DFT results

## AsPd4Pt2Te11 (space group P-3m1)
DFT-r2SCAN results
theoretical band gap: 0.00 eV

## Rb3W2O8 (space group C2/c)
DFT-HSE06 results
theoretical band gap: 2.85 eV

## silver magnesium tin selenide (Ag2MgSnSe4) (space group I-42m)
r2SCAN+rVV10 results
theoretical band gap: 0.44 eV

## Ag8Be5Ge4Li2S20Si (space group C2)
DFT-HSE06 results
theoretical band gap: 2.97 eV